HSE06 on r2SCAN geometries run on amorphous In-Ga-Zn oxide (In:Ga:Zn = 1:3:2), Zn atom (bonded to 4 O; 3.67 Å from the defect) at interstitial H (charge +1; as a hydroxyl; nearest metals Zn at 2.5 Å, Zn at 2.5 Å, In at 2.6 Å, In at 2.7 Å and In at 2.8 Å) (remark: such values missed their lab check; a learned potential made the glass) finished: nuclear quadrupole coupling constant C_Q of ⁶⁷Zn = 23.4 MHz
r²SCAN run on a-InZnO (In:Zn = 1:3), Zn atom (bonded to 4 O; 3.11 Å from the defect) at interstitial H (charge +1; as a hydroxyl; nearest metals Zn at 2.4 Å, Zn at 2.4 Å, Zn at 2.6 Å, In at 2.6 Å and In at 2.9 Å) (remark: such values missed their lab check; a learned potential made the glass) finished: nuclear quadrupole coupling constant C_Q of ⁶⁷Zn = 12.6 MHz, EFG asymmetry parameter η = 0.50
HSE06 on r2SCAN geometries run on a-GaZnO (Ga:Zn = 1:5), Zn atom (bonded to 4 O at 1.90 to 2.03 Å) (the lower in coupling of 2 such), defect-free, melt-quenched sample 4 (remark: such values missed their lab check; a learned potential made the glass; the sign means little, as η is near 1) finished: nuclear quadrupole coupling constant C_Q of ⁶⁷Zn = -22.9 MHz
LAK on r2SCAN geometries run on a-GaZnO (Ga:Zn = 1:1), Zn atom (bonded to 4 O; 2.43 Å from the defect) at interstitial H (charge -1; as a hydroxyl; nearest metals Zn at 2.4 Å, Ga at 2.5 Å, Ga at 2.6 Å, Zn at 2.7 Å and Ga at 3.0 Å) (remark: such values missed their lab check; a learned potential made the glass; metals trap two of the electrons; includes a lasting rearrangement of the glass) finished: nuclear quadrupole coupling constant C_Q of ⁶⁷Zn = -22.6 MHz